Relaxed structures from a DFT study of a neutral Se atom on As's site in clean GaAs(001)-β2(2×4)

They can include metastable forms and reference structures, such as a clean host or a free molecule. Learned potentials proposed many of the starting structures, and made any amorphous part.

A slab (As87Ga76H24Se, net moment 1 μB), relaxed in r2SCAN+rVV10 with the first 56 atoms held:
188
Lattice="15.9741 0 0 0 15.9741 0 0 0 27.5" pbc="T T F"
H 0.833 0 6
H 3.16 0 6
H 7.154 0 6
H 8.82 0 6
H 11.147 0 6
H 15.141 0 6
H 3.16 3.994 6
H 4.827 3.994 6
H 7.154 3.994 6
H 11.147 3.994 6
H 12.814 3.994 6
H 15.141 3.994 6
H 0.833 7.987 6
H 3.16 7.987 6
H 7.154 7.987 6
H 8.82 7.987 6
H 11.147 7.987 6
H 15.141 7.987 6
H 3.16 11.981 6
H 4.827 11.981 6
H 7.154 11.981 6
H 11.147 11.981 6
H 12.814 11.981 6
H 15.141 11.981 6
As 1.997 0 6.994
As 5.99 0 6.994
As 9.984 0 6.994
As 13.977 0 6.994
As 1.997 3.994 6.994
As 5.99 3.994 6.994
As 9.984 3.994 6.994
As 13.977 3.994 6.994
As 1.997 7.987 6.994
As 5.99 7.987 6.994
As 9.984 7.987 6.994
As 13.977 7.987 6.994
As 1.997 11.981 6.994
As 5.99 11.981 6.994
As 9.984 11.981 6.994
As 13.977 11.981 6.994
Ga 1.997 1.997 8.406
Ga 5.99 1.997 8.406
Ga 9.984 1.997 8.406
Ga 13.977 1.997 8.406
Ga 1.997 5.99 8.406
Ga 5.99 5.99 8.406
Ga 9.984 5.99 8.406
Ga 13.977 5.99 8.406
Ga 1.997 9.984 8.406
Ga 5.99 9.984 8.406
Ga 9.984 9.984 8.406
Ga 13.977 9.984 8.406
Ga 1.997 13.977 8.406
Ga 5.99 13.977 8.406
Ga 9.984 13.977 8.406
Ga 13.977 13.977 8.406
As 0.018 2.024 9.825
As 4.007 1.957 9.829
As 8.014 2.023 9.83
As 12.002 1.951 9.823
As 0.019 5.964 9.814
As 4.015 6.032 9.809
As 8.005 5.959 9.809
As 12 6.037 9.81
As 4.007 9.941 9.829
As 12.001 9.942 9.822
As 0.019 10.006 9.824
As 8.014 10.011 9.83
As 8.004 13.946 9.806
As 0.02 13.953 9.811
As 4.014 14.019 9.806
As 12 14.024 9.811
Ga 0.104 4.003 11.247
Ga 4.038 4.009 11.188
Ga 12.038 4.001 11.166
Ga 0.056 7.977 11.226
Ga 8.038 7.971 11.214
Ga 0.106 11.986 11.24
Ga 4.039 11.995 11.184
Ga 12.04 11.989 11.175
Ga 0.053 15.968 11.223
Ga 8.046 15.956 11.215
Ga 8.093 4.006 11.253
Ga 4.093 7.971 11.283
Ga 12.091 7.982 11.28
Ga 8.099 11.995 11.252
Ga 4.092 15.959 11.278
Ga 12.091 15.967 11.29
As 6.052 3.991 12.595
As 10.098 4.005 12.64
As 14.031 4.006 12.595
As 10.053 7.972 12.649
As 2.079 12.013 12.643
As 6.053 11.977 12.585
As 10.094 12.014 12.639
As 14.045 12 12.583
As 2.076 4.027 12.65
As 2.06 7.954 12.661
As 6.084 7.981 12.687
As 14.065 7.981 12.705
As 2.061 15.944 12.654
As 10.05 15.938 12.651
As 6.083 15.967 12.674
As 14.075 15.957 12.701
Ga 2.106 2.011 14.001
Ga 6.067 2.022 14.044
Ga 10.015 1.996 14.008
Ga 14.062 2.039 14.036
Ga 2.106 10.002 14
Ga 6.068 10.018 14.046
Ga 10.016 10.012 14.005
Ga 14.063 10.045 14.033
Ga 6.067 13.936 14.035
Ga 6.069 5.949 14.051
Ga 14.105 5.946 14.073
Ga 2.007 5.973 14.142
Ga 10.041 5.971 14.076
Ga 14.063 13.924 14.093
Ga 2.012 13.961 14.132
Ga 10.126 13.958 14.132
As 0.126 2.046 15.38
As 12.012 2.02 15.362
As 4.074 2.051 15.446
As 8.055 2.058 15.448
As 0.126 10.039 15.378
As 4.073 10.03 15.444
As 8.059 10.03 15.45
As 12.012 10.039 15.357
As 8.066 13.908 15.447
As 4.067 5.937 15.468
As 8.064 5.92 15.489
As 4.07 13.924 15.451
As 0.001 5.956 15.636
Se 12.109 5.96 15.618
As 0.013 13.941 15.605
As 12.135 13.943 15.594
Ga 4.063 0.001 16.748
Ga 8.082 15.968 16.731
Ga 12.298 0.104 16.831
Ga 15.82 0.117 16.83
Ga 4.066 7.99 16.767
Ga 8.1 7.983 16.777
Ga 15.817 8.124 16.841
Ga 12.214 8.231 16.944
Ga 15.906 3.858 17.008
Ga 4.138 3.99 16.98
Ga 8.043 3.976 17.013
Ga 12.204 11.867 16.982
Ga 15.906 11.865 16.994
Ga 4.128 11.978 16.959
Ga 8.019 11.972 16.966
Ga 12.126 3.728 17.104
As 1.975 0.015 18.098
As 6.076 0.005 18.077
As 1.97 7.997 18.105
As 6.079 7.987 18.092
As 10.17 15.957 18.079
As 10.136 7.91 18.158
As 14.06 0.689 18.439
As 2.09 3.987 18.409
As 2.09 11.968 18.4
As 10.062 11.956 18.394
As 14.069 3.215 18.528
As 6.081 4 18.527
As 10.036 4.021 18.466
As 14.07 8.705 18.463
As 14.054 11.233 18.497
As 6.07 11.972 18.503
Ga 9.486 1.848 19.425
Ga 2.673 14.116 19.445
Ga 9.479 14.097 19.439
Ga 2.691 1.857 19.474
Ga 2.654 6.134 19.481
Ga 2.69 9.841 19.477
Ga 9.458 9.82 19.453
Ga 6.087 1.785 19.74
Ga 6.077 14.184 19.719
Ga 6.133 6.216 19.764
Ga 6.079 9.768 19.753
Ga 9.969 6.152 19.922
As 8.042 1.239 21.225
As 4.132 6.724 21.244
As 4.134 14.707 21.234
As 8.025 14.706 21.226
As 4.145 1.241 21.255
As 8.002 6.767 21.301
As 4.132 9.232 21.265
As 8.014 9.264 21.267

A slab (As87Ga76H24Se, net moment 1 μB), relaxed in r2SCAN+rVV10 with the first 56 atoms held:
188
Lattice="15.9741 0 0 0 15.9741 0 0 0 27.5" pbc="T T F"
H 0.833 0 6
H 3.16 0 6
H 7.154 0 6
H 8.82 0 6
H 11.147 0 6
H 15.141 0 6
H 3.16 3.994 6
H 4.827 3.994 6
H 7.154 3.994 6
H 11.147 3.994 6
H 12.814 3.994 6
H 15.141 3.994 6
H 0.833 7.987 6
H 3.16 7.987 6
H 7.154 7.987 6
H 8.82 7.987 6
H 11.147 7.987 6
H 15.141 7.987 6
H 3.16 11.981 6
H 4.827 11.981 6
H 7.154 11.981 6
H 11.147 11.981 6
H 12.814 11.981 6
H 15.141 11.981 6
As 1.997 0 6.994
As 5.99 0 6.994
As 9.984 0 6.994
As 13.977 0 6.994
As 1.997 3.994 6.994
As 5.99 3.994 6.994
As 9.984 3.994 6.994
As 13.977 3.994 6.994
As 1.997 7.987 6.994
As 5.99 7.987 6.994
As 9.984 7.987 6.994
As 13.977 7.987 6.994
As 1.997 11.981 6.994
As 5.99 11.981 6.994
As 9.984 11.981 6.994
As 13.977 11.981 6.994
Ga 1.997 1.997 8.406
Ga 5.99 1.997 8.406
Ga 9.984 1.997 8.406
Ga 13.977 1.997 8.406
Ga 1.997 5.99 8.406
Ga 5.99 5.99 8.406
Ga 9.984 5.99 8.406
Ga 13.977 5.99 8.406
Ga 1.997 9.984 8.406
Ga 5.99 9.984 8.406
Ga 9.984 9.984 8.406
Ga 13.977 9.984 8.406
Ga 1.997 13.977 8.406
Ga 5.99 13.977 8.406
Ga 9.984 13.977 8.406
Ga 13.977 13.977 8.406
As 0.019 2.018 9.822
As 4.007 1.955 9.828
As 8.014 2.022 9.829
As 12.001 1.95 9.823
As 0.019 5.963 9.813
As 4.014 6.031 9.806
As 8.006 5.959 9.809
As 12 6.032 9.811
As 4.007 9.945 9.828
As 12.001 9.941 9.821
As 0.018 10.011 9.824
As 8.015 10.014 9.83
As 8.006 13.948 9.811
As 0.018 13.953 9.814
As 4.015 14.022 9.808
As 12 14.027 9.813
Ga 0.104 3.995 11.242
Ga 4.037 4.007 11.184
Ga 12.038 3.997 11.176
Ga 0.059 7.981 11.218
Ga 8.039 7.973 11.21
Ga 0.106 11.988 11.245
Ga 4.04 11.998 11.185
Ga 12.034 11.988 11.166
Ga 0.05 15.966 11.23
Ga 8.047 15.959 11.222
Ga 8.099 4.004 11.252
Ga 4.092 7.972 11.274
Ga 12.089 7.981 11.275
Ga 8.097 11.995 11.257
Ga 4.094 15.961 11.284
Ga 12.088 15.97 11.295
As 2.076 4.024 12.643
As 6.051 3.987 12.584
As 10.093 4.018 12.64
As 14.043 4.002 12.585
As 10.055 7.941 12.65
As 2.079 12.021 12.646
As 6.053 11.985 12.594
As 10.101 12.032 12.649
As 14.031 12.02 12.591
As 14.067 7.949 12.695
As 2.061 7.955 12.654
As 6.081 7.981 12.676
As 2.061 15.944 12.657
As 10.049 15.943 12.66
As 6.084 15.97 12.684
As 14.07 15.954 12.708
Ga 9.952 9.999 13.945
Ga 2.101 2.013 14.002
Ga 6.07 2.029 14.049
Ga 10.028 2.012 14.009
Ga 14.05 2.042 14.036
Ga 6.061 5.947 14.031
Ga 2.114 10.003 13.989
Ga 6.067 10.015 14.037
Ga 14.14 10.027 13.962
Ga 14.066 5.92 14.098
Ga 2.01 5.97 14.131
Ga 10.112 5.958 14.132
Ga 6.069 13.943 14.055
Ga 14.047 13.938 14.123
Ga 2.014 13.967 14.142
Ga 10.113 13.974 14.159
As 0.12 2.047 15.376
As 4.071 2.044 15.442
As 8.062 2.038 15.449
As 12.012 2.028 15.378
As 8.057 5.916 15.448
As 0.137 10.039 15.386
As 4.075 10.041 15.445
Se 12.016 10.028 15.355
As 4.067 5.937 15.452
As 8.055 10.056 15.458
As 4.069 13.929 15.467
As 8.061 13.919 15.476
As 0.012 5.946 15.611
As 12.127 5.942 15.585
As 0.011 13.954 15.612
As 12.115 13.963 15.623
Ga 4.06 7.99 16.743
Ga 8.068 7.979 16.718
Ga 4.062 0.007 16.769
Ga 15.808 0.132 16.844
Ga 15.829 8.1 16.82
Ga 8.1 15.968 16.79
Ga 12.235 0.144 16.898
Ga 12.291 8.038 16.873
Ga 12.204 3.856 16.993
Ga 15.899 3.863 17.002
Ga 4.124 3.988 16.959
Ga 8.016 3.976 16.967
Ga 15.913 11.88 16.991
Ga 4.132 11.983 16.981
Ga 8.035 11.997 17.012
Ga 12.144 11.929 17.083
As 1.967 0.012 18.102
As 6.071 0.008 18.096
As 1.973 8.002 18.101
As 6.072 7.999 18.074
As 10.152 7.995 18.075
As 10.143 15.934 18.158
As 2.089 3.978 18.4
As 10.057 3.968 18.395
As 14.056 8.713 18.411
As 2.086 11.978 18.407
As 14.053 0.703 18.451
As 14.051 3.229 18.508
As 6.066 3.984 18.503
As 14.049 11.227 18.473
As 6.074 11.993 18.527
As 10.034 12.012 18.456
Ga 2.676 6.125 19.443
Ga 9.482 6.109 19.422
Ga 9.479 9.859 19.434
Ga 9.44 1.838 19.472
Ga 2.684 1.85 19.478
Ga 2.691 9.851 19.47
Ga 2.633 14.127 19.492
Ga 6.078 6.197 19.712
Ga 6.085 9.78 19.737
Ga 6.068 1.783 19.762
Ga 6.112 14.211 19.768
Ga 9.938 14.162 19.886
As 4.136 6.724 21.229
As 8.032 6.723 21.211
As 4.144 9.231 21.25
As 8.039 9.229 21.224
As 4.118 1.248 21.274
As 7.994 1.284 21.284
As 4.117 14.714 21.253
As 7.991 14.757 21.299

A slab (As87Ga76H24Se, net moment 1 μB), relaxed in r2SCAN+rVV10 with the first 56 atoms held:
188
Lattice="15.9741 0 0 0 15.9741 0 0 0 27.5" pbc="T T F"
H 0.833 0 6
H 3.16 0 6
H 7.154 0 6
H 8.82 0 6
H 11.147 0 6
H 15.141 0 6
H 3.16 3.994 6
H 4.827 3.994 6
H 7.154 3.994 6
H 11.147 3.994 6
H 12.814 3.994 6
H 15.141 3.994 6
H 0.833 7.987 6
H 3.16 7.987 6
H 7.154 7.987 6
H 8.82 7.987 6
H 11.147 7.987 6
H 15.141 7.987 6
H 3.16 11.981 6
H 4.827 11.981 6
H 7.154 11.981 6
H 11.147 11.981 6
H 12.814 11.981 6
H 15.141 11.981 6
As 1.997 0 6.994
As 5.99 0 6.994
As 9.984 0 6.994
As 13.977 0 6.994
As 1.997 3.994 6.994
As 5.99 3.994 6.994
As 9.984 3.994 6.994
As 13.977 3.994 6.994
As 1.997 7.987 6.994
As 5.99 7.987 6.994
As 9.984 7.987 6.994
As 13.977 7.987 6.994
As 1.997 11.981 6.994
As 5.99 11.981 6.994
As 9.984 11.981 6.994
As 13.977 11.981 6.994
Ga 1.997 1.997 8.406
Ga 5.99 1.997 8.406
Ga 9.984 1.997 8.406
Ga 13.977 1.997 8.406
Ga 1.997 5.99 8.406
Ga 5.99 5.99 8.406
Ga 9.984 5.99 8.406
Ga 13.977 5.99 8.406
Ga 1.997 9.984 8.406
Ga 5.99 9.984 8.406
Ga 9.984 9.984 8.406
Ga 13.977 9.984 8.406
Ga 1.997 13.977 8.406
Ga 5.99 13.977 8.406
Ga 9.984 13.977 8.406
Ga 13.977 13.977 8.406
As 4.008 1.95 9.827
As 12 1.949 9.822
As 0.02 2.017 9.821
As 8.013 2.018 9.828
As 8 5.941 9.809
As 0.021 5.962 9.812
As 4.021 6.013 9.809
As 11.998 6.036 9.812
As 12 9.946 9.824
As 0.021 10.012 9.824
As 4.014 9.965 9.833
As 8.008 10.03 9.835
As 8.003 13.949 9.807
As 0.02 13.953 9.811
As 4.015 14.023 9.807
As 11.999 14.026 9.811
Ga 0.096 3.993 11.241
Ga 4.022 3.991 11.194
Ga 12.044 3.995 11.172
Ga 0.042 7.981 11.218
Ga 4.011 7.973 11.233
Ga 8.136 7.969 11.158
Ga 0.098 11.992 11.248
Ga 4.02 12.015 11.204
Ga 12.046 11.996 11.179
Ga 0.049 15.965 11.232
Ga 8.049 15.956 11.227
Ga 8.116 3.99 11.261
Ga 12.098 7.984 11.282
Ga 8.113 12.012 11.269
Ga 4.083 15.958 11.293
Ga 12.093 15.967 11.295
As 2.068 4.015 12.646
As 6.053 3.976 12.57
As 10.103 4.018 12.645
As 14.039 4.005 12.587
As 6.052 11.995 12.583
As 14.042 12.008 12.596
As 2.047 7.958 12.673
Se 6.087 7.977 12.672
As 10.058 7.96 12.67
As 14.071 7.973 12.706
As 2.067 12.026 12.657
As 10.102 12.026 12.651
As 2.055 15.938 12.665
As 10.051 15.94 12.659
As 6.08 15.966 12.684
As 14.072 15.951 12.709
Ga 2.096 2.006 14.013
Ga 10.035 2.006 14.007
Ga 14.056 2.04 14.034
Ga 2.088 10.013 14.007
Ga 10.04 10.017 14.002
Ga 14.056 10.041 14.032
Ga 6.055 2.019 14.061
Ga 6.061 5.859 14.096
Ga 14.051 5.934 14.092
Ga 1.993 5.958 14.133
Ga 10.137 5.96 14.132
Ga 6.053 10.107 14.112
Ga 6.052 13.948 14.074
Ga 14.067 13.929 14.124
Ga 1.994 13.967 14.17
Ga 10.13 13.968 14.157
As 0.117 2.041 15.381
As 12.015 2.03 15.377
As 8.061 2.052 15.441
As 0.115 10.045 15.383
As 8.072 10.048 15.448
As 12.015 10.025 15.378
As 4.064 2.024 15.454
As 4.051 5.94 15.458
As 8.078 5.937 15.453
As 4.05 10.04 15.457
As 4.057 13.921 15.483
As 8.064 13.918 15.466
As -0.001 5.951 15.601
As 12.127 5.96 15.605
As 0.005 13.946 15.646
As 12.131 13.95 15.622
Ga 8.066 0.004 16.763
Ga 4.051 7.991 16.759
Ga 8.068 7.994 16.751
Ga 12.296 8.106 16.836
Ga 15.813 8.106 16.818
Ga 4.023 15.96 16.808
Ga 12.305 0.124 16.855
Ga 15.863 0.14 16.882
Ga 12.212 3.868 16.982
Ga 15.904 3.871 16.99
Ga 4.117 3.972 16.964
Ga 8.007 3.983 16.971
Ga 12.217 11.857 16.997
Ga 15.952 11.851 17.041
Ga 4.085 11.992 17.022
Ga 7.997 11.992 17
As 6.062 0.004 18.097
As 10.162 0.011 18.096
As 1.96 7.985 18.089
As 6.064 7.999 18.083
As 10.157 8.005 18.09
As 1.974 15.931 18.164
As 2.081 3.972 18.395
As 10.051 3.982 18.394
As 14.058 8.684 18.433
As 10.054 11.977 18.408
As 14.061 0.722 18.451
As 14.053 3.248 18.498
As 6.065 3.985 18.504
As 14.057 11.209 18.501
As 2.082 12.008 18.457
As 6.054 11.991 18.533
Ga 2.662 6.116 19.433
Ga 9.464 6.129 19.439
Ga 2.661 9.855 19.431
Ga 2.695 1.836 19.466
Ga 9.45 1.852 19.474
Ga 9.447 9.851 19.472
Ga 9.49 14.126 19.484
Ga 6.063 6.197 19.722
Ga 6.056 9.78 19.75
Ga 6.067 1.779 19.763
Ga 6.02 14.209 19.774
Ga 2.218 14.139 19.864
As 4.116 6.721 21.223
As 8.01 6.719 21.233
As 4.103 9.227 21.229
As 4.138 1.281 21.281
As 8.018 1.253 21.273
As 8.001 9.227 21.257
As 8.019 14.718 21.253
As 4.136 14.754 21.296

A slab (As87Ga76H24Se, net moment 1 μB), relaxed in r2SCAN+rVV10 with the first 56 atoms held:
188
Lattice="15.9741 0 0 0 15.9741 0 0 0 27.5" pbc="T T F"
H 0.833 0 6
H 3.16 0 6
H 7.154 0 6
H 8.82 0 6
H 11.147 0 6
H 15.141 0 6
H 3.16 3.994 6
H 4.827 3.994 6
H 7.154 3.994 6
H 11.147 3.994 6
H 12.814 3.994 6
H 15.141 3.994 6
H 0.833 7.987 6
H 3.16 7.987 6
H 7.154 7.987 6
H 8.82 7.987 6
H 11.147 7.987 6
H 15.141 7.987 6
H 3.16 11.981 6
H 4.827 11.981 6
H 7.154 11.981 6
H 11.147 11.981 6
H 12.814 11.981 6
H 15.141 11.981 6
As 1.997 0 6.994
As 5.99 0 6.994
As 9.984 0 6.994
As 13.977 0 6.994
As 1.997 3.994 6.994
As 5.99 3.994 6.994
As 9.984 3.994 6.994
As 13.977 3.994 6.994
As 1.997 7.987 6.994
As 5.99 7.987 6.994
As 9.984 7.987 6.994
As 13.977 7.987 6.994
As 1.997 11.981 6.994
As 5.99 11.981 6.994
As 9.984 11.981 6.994
As 13.977 11.981 6.994
Ga 1.997 1.997 8.406
Ga 5.99 1.997 8.406
Ga 9.984 1.997 8.406
Ga 13.977 1.997 8.406
Ga 1.997 5.99 8.406
Ga 5.99 5.99 8.406
Ga 9.984 5.99 8.406
Ga 13.977 5.99 8.406
Ga 1.997 9.984 8.406
Ga 5.99 9.984 8.406
Ga 9.984 9.984 8.406
Ga 13.977 9.984 8.406
Ga 1.997 13.977 8.406
Ga 5.99 13.977 8.406
Ga 9.984 13.977 8.406
Ga 13.977 13.977 8.406
As 0.02 2.019 9.822
As 4.008 1.952 9.828
As 8.013 2.022 9.829
As 12 1.951 9.822
As 7.999 5.94 9.813
As 0.021 5.958 9.814
As 4.022 6.012 9.812
As 11.998 6.032 9.813
As 12 9.942 9.823
As 0.022 10.009 9.823
As 4.012 9.963 9.829
As 8.008 10.029 9.832
As 0.02 13.955 9.811
As 4.016 14.026 9.807
As 8.003 13.952 9.807
As 11.999 14.027 9.81
Ga 0.092 3.991 11.248
Ga 4.026 3.99 11.201
Ga 12.041 3.995 11.18
Ga 0.041 7.977 11.218
Ga 4.012 7.975 11.233
Ga 8.138 7.972 11.159
Ga 0.095 11.991 11.24
Ga 4.023 12.014 11.194
Ga 12.042 11.993 11.174
Ga 0.044 15.968 11.231
Ga 8.055 15.961 11.228
Ga 8.118 3.989 11.27
Ga 12.096 7.98 11.282
Ga 8.117 12.011 11.262
Ga 4.09 15.962 11.292
Ga 12.089 15.969 11.295
As 6.055 3.978 12.583
As 14.037 4.003 12.596
As 2.067 12.023 12.646
As 6.054 11.998 12.571
As 10.102 12.025 12.646
As 14.041 12.005 12.587
As 6.086 0 12.684
As 2.068 4.015 12.651
As 10.103 4.013 12.655
As 2.048 7.95 12.674
Se 6.085 7.988 12.673
As 10.058 7.951 12.672
As 14.072 7.964 12.706
As 2.056 15.942 12.659
As 10.053 15.944 12.663
As 14.068 15.959 12.71
Ga 2.094 2.004 14.016
Ga 10.043 2.004 14.028
Ga 2.086 10.011 13.993
Ga 10.044 10.012 13.991
Ga 14.052 10.036 14.018
Ga 6.077 2.021 14.074
Ga 14.037 2.042 14.052
Ga 6.072 5.863 14.111
Ga 14.046 5.93 14.105
Ga 1.995 5.953 14.146
Ga 10.134 5.956 14.147
Ga 6.065 10.112 14.098
Ga 6.075 13.95 14.062
Ga 14.046 13.929 14.106
Ga 2.001 13.966 14.149
Ga 10.128 13.966 14.152
As 0.113 2.044 15.384
As 12.011 2.028 15.412
As 0.115 10.033 15.372
As 4.052 10.022 15.44
As 8.077 10.038 15.439
As 12.018 10.021 15.367
As 4.069 2.04 15.451
As 8.071 2.056 15.465
As 4.055 5.93 15.468
As 8.079 5.918 15.472
As 4.067 13.926 15.458
As 8.07 13.934 15.47
As 0.001 5.945 15.614
As 12.127 5.948 15.616
As 0.001 13.946 15.613
As 12.126 13.953 15.615
Ga 8.079 7.985 16.746
Ga 4.063 -0.001 16.776
Ga 8.108 0.016 16.797
Ga 15.799 0.123 16.848
Ga 4.062 7.982 16.763
Ga 12.291 8.103 16.825
Ga 15.812 8.105 16.824
Ga 12.249 0.105 16.892
Ga 12.157 3.872 17.035
Ga 15.886 3.862 17.01
Ga 4.135 3.969 16.993
Ga 8.046 3.968 17.028
Ga 12.199 11.859 16.977
Ga 15.895 11.861 16.989
Ga 4.125 11.979 16.965
Ga 8.017 11.988 16.972
As 1.965 0.018 18.101
As 6.075 0 18.096
As 1.968 7.994 18.094
As 6.073 7.98 18.083
As 10.166 8.014 18.084
As 10.151 0.071 18.163
As 2.083 3.966 18.408
As 14.053 8.692 18.427
As 2.084 11.964 18.393
As 10.056 11.974 18.397
As 14.048 0.706 18.458
As 14.04 3.233 18.515
As 10.05 3.937 18.459
As 6.076 3.961 18.532
As 14.046 11.217 18.488
As 6.066 11.967 18.505
Ga 2.669 6.116 19.442
Ga 9.492 6.111 19.399
Ga 2.666 14.119 19.445
Ga 9.458 14.134 19.436
Ga 2.66 1.842 19.519
Ga 2.687 9.839 19.468
Ga 9.454 9.852 19.462
Ga 6.08 6.179 19.731
Ga 6.072 9.763 19.74
Ga 6.069 14.181 19.744
Ga 6.115 1.75 19.79
Ga 9.895 1.83 19.889
As 4.127 6.717 21.23
As 8.042 6.715 21.204
As 8.012 9.221 21.248
As 4.11 14.69 21.248
As 4.126 1.224 21.278
As 7.988 1.191 21.319
As 4.133 9.224 21.255
As 8.005 14.665 21.257

A slab (As87Ga76H24Se, net moment 1 μB), relaxed in r2SCAN+rVV10 with the first 56 atoms held:
188
Lattice="15.9741 0 0 0 15.9741 0 0 0 27.5" pbc="T T F"
H 0.833 0 6
H 3.16 0 6
H 7.154 0 6
H 8.82 0 6
H 11.147 0 6
H 15.141 0 6
H 3.16 3.994 6
H 4.827 3.994 6
H 7.154 3.994 6
H 11.147 3.994 6
H 12.814 3.994 6
H 15.141 3.994 6
H 0.833 7.987 6
H 3.16 7.987 6
H 7.154 7.987 6
H 8.82 7.987 6
H 11.147 7.987 6
H 15.141 7.987 6
H 3.16 11.981 6
H 4.827 11.981 6
H 7.154 11.981 6
H 11.147 11.981 6
H 12.814 11.981 6
H 15.141 11.981 6
As 1.997 0 6.994
As 5.99 0 6.994
As 9.984 0 6.994
As 13.977 0 6.994
As 1.997 3.994 6.994
As 5.99 3.994 6.994
As 9.984 3.994 6.994
As 13.977 3.994 6.994
As 1.997 7.987 6.994
As 5.99 7.987 6.994
As 9.984 7.987 6.994
As 13.977 7.987 6.994
As 1.997 11.981 6.994
As 5.99 11.981 6.994
As 9.984 11.981 6.994
As 13.977 11.981 6.994
Ga 1.997 1.997 8.406
Ga 5.99 1.997 8.406
Ga 9.984 1.997 8.406
Ga 13.977 1.997 8.406
Ga 1.997 5.99 8.406
Ga 5.99 5.99 8.406
Ga 9.984 5.99 8.406
Ga 13.977 5.99 8.406
Ga 1.997 9.984 8.406
Ga 5.99 9.984 8.406
Ga 9.984 9.984 8.406
Ga 13.977 9.984 8.406
Ga 1.997 13.977 8.406
Ga 5.99 13.977 8.406
Ga 9.984 13.977 8.406
Ga 13.977 13.977 8.406
As 12.001 1.946 9.822
As 0.019 2.016 9.822
As 4.008 1.951 9.828
As 8.014 2.02 9.829
As 8.012 5.946 9.812
As 0.019 5.962 9.813
As 4.016 6.029 9.807
As 11.993 6.02 9.814
As 4.009 9.948 9.83
As 0.018 10.013 9.824
As 8.02 10.034 9.833
As 11.994 9.957 9.826
As 0.02 13.953 9.811
As 4.016 14.021 9.807
As 8.004 13.951 9.807
As 11.999 14.027 9.811
Ga 0.107 3.992 11.24
Ga 4.034 4.002 11.183
Ga 12.055 3.983 11.183
Ga 0.055 7.981 11.219
Ga 7.957 7.979 11.161
Ga 12.178 7.982 11.238
Ga 0.104 11.992 11.247
Ga 4.035 12.002 11.19
Ga 12.051 12.004 11.19
Ga 0.049 15.964 11.232
Ga 8.048 15.957 11.228
Ga 8.09 3.992 11.264
Ga 4.086 7.972 11.273
Ga 8.091 12.014 11.271
Ga 4.092 15.958 11.288
Ga 12.091 15.966 11.299
As 2.078 4.022 12.643
As 6.046 3.979 12.588
As 10.096 4.009 12.631
As 14.051 3.998 12.59
As 2.077 12.019 12.649
As 6.048 11.99 12.597
As 10.095 12.029 12.641
As 14.047 12.012 12.598
As 2.06 7.958 12.656
As 6.074 7.982 12.695
Se 10.049 7.952 12.651
As 14.084 7.97 12.726
As 2.06 15.939 12.659
As 10.05 15.936 12.662
As 14.072 15.95 12.711
As 6.084 15.965 12.687
Ga 2.1 2.008 14.003
Ga 10.03 2.001 14.019
Ga 14.05 2.034 14.041
Ga 6.06 5.934 14.036
Ga 2.103 10.005 14.001
Ga 6.063 10.028 14.049
Ga 14.061 10.05 14.035
Ga 6.069 2.02 14.057
Ga 14.069 5.919 14.097
Ga 2.009 5.969 14.131
Ga 10.035 10.082 14.07
Ga 6.073 13.943 14.069
Ga 14.04 13.93 14.13
Ga 10.135 5.865 14.208
Ga 2.007 13.962 14.151
Ga 10.132 13.968 14.175
As 0.121 2.043 15.377
As 4.069 2.039 15.444
As 12.013 2.021 15.383
As 0.126 10.039 15.377
As 4.071 10.043 15.446
As 12.03 10.014 15.387
As 8.062 2.032 15.454
As 4.068 5.937 15.452
As 8.053 5.927 15.459
As 8.048 10.046 15.454
As 4.068 13.926 15.469
As 8.069 13.909 15.481
As 0.015 5.952 15.608
As 12.152 5.954 15.613
As 0.006 13.943 15.62
As 12.124 13.947 15.646
Ga 4.063 7.992 16.746
Ga 8.09 7.988 16.748
Ga 4.061 0.001 16.775
Ga 15.808 0.125 16.845
Ga 15.818 8.109 16.825
Ga 8.107 15.957 16.797
Ga 12.236 0.132 16.898
Ga 12.291 8.097 16.851
Ga 12.197 3.853 16.993
Ga 15.901 3.868 16.994
Ga 4.125 3.984 16.959
Ga 8.023 3.968 16.975
Ga 12.143 11.847 17.038
Ga 15.897 11.86 17.005
Ga 4.133 11.983 16.987
Ga 8.052 11.989 17.029
As 1.967 0.006 18.104
As 6.074 0.002 18.096
As 1.975 8.004 18.091
As 6.075 7.996 18.075
As 10.167 7.978 18.096
As 10.148 15.921 18.164
As 14.053 0.715 18.448
As 2.087 3.978 18.396
As 10.057 3.964 18.406
As 14.063 8.685 18.436
As 2.085 11.979 18.408
As 14.052 3.241 18.499
As 6.066 3.983 18.502
As 14.044 11.209 18.494
As 6.076 11.989 18.528
As 10.052 12.005 18.462
Ga 2.673 6.128 19.436
Ga 9.473 6.107 19.441
Ga 9.476 9.855 19.435
Ga 2.684 1.849 19.477
Ga 9.441 1.826 19.472
Ga 2.689 9.85 19.468
Ga 2.632 14.123 19.499
Ga 6.075 6.196 19.716
Ga 6.084 9.776 19.742
Ga 6.072 1.778 19.761
Ga 6.116 14.205 19.772
Ga 9.934 14.141 19.888
As 4.129 6.719 21.227
As 8.018 6.718 21.227
As 4.139 9.225 21.249
As 8.034 9.224 21.23
As 4.12 1.251 21.271
As 7.995 1.277 21.286
As 4.119 14.715 21.254
As 7.992 14.75 21.3
